Calculated properties

formula & space group & case & measured & method & remark & result \\
\hline
hexagonal BN & - & -1% biaxial strain parallel to (0001) & unstrained BN (hexagonal, P63/mmc): band gap = 6.4 eV (approximate) & GW (G0W0 from LDA) & - & calculated VBM–CBM gap 5.0 eV \\
wurtzite BeTe & P63mc, hexagonal & - & - & GFN1-xTB (tight binding) & - & single-crystal elastic constant C44 49.71 GPa \\
CaCuO2 & P4/mmm, tetragonal & - & - & PW91 & - & density of states within about 0.2 eV of the Fermi energy 0.183 states/eV per atom; average vF 6.502 10⁵ m/s \\
Pb2SnTiO6 & I4/m, tetragonal & +2% biaxial strain parallel to (100) & - & PET-MAD-S 1.6 (machine-learned potential) & - & strain energy 9.119 meV per atom; mean in-plane stress (negative in compression) 5.460 GPa \\
AlN & - & -2.4% biaxial strain parallel to (10-10) & - & WC & - & electron effective mass 0.30 m_e \\
Ti2Si3C5 & R3m, rhombohedral & - & - & GGA-PBEsol & - & minimum optical phonon frequency ω_min at the Γ point (imaginary modes negative) 66.84 cm^-1 \\
CrFe3O6 & R3, rhombohedral & (0001) in-plane biaxial strain of +2%, no out-of-plane cell relaxation & - & GGA-PBE & - & average nearest-neighbor distance 1.960 Å; min. Cr–1NN distance 1.961 Å; maximum first-shell bond length around chromium 2.024 Å \\
SnO & Cmc21 & - & SnO (P4/nmm): band gap = 0.7 eV (indirect, approximate) & HSE06@PBE & - & calculated VBM–CBM gap 1.9 eV \\
Co2FeCd & Fm-3m & - & - & SevenNet-0 (machine-learned potential) & - & bulk modulus B0 174 GPa \\
BeZnS2 & R3m, rhombohedral & +2% biaxial strain parallel to (0001) & - & GGA-PBEsol & without LO-TO splitting & highest phonon wavenumber at q = 0 (without LO–TO splitting) 570 cm^-1 \\
L12 Fe3Ge & - & under uniaxial strain of -0.5% in the [110] direction & - & GGA-PBEsol & - & ρ 8.583 g/cm³; average nearest-neighbor distance 2.531 Å; min. Fe–1NN distance 2.531 Å; maximum first-shell bond length around iron 2.545 Å; mean ε_trans 0.170 % \\
Ge3SiO8 & R-3 & +1.2% biaxial strain in the (0001) plane & - & GGA-PBEsol & - & cell length a 6.616 Å; length of lattice vector c 8.116 Å; ρ 6.055 g/cm³; average nearest-neighbor distance 1.871 Å; min. O–1NN distance 1.839 Å; maximum first-shell bond length around oxygen 1.970 Å \\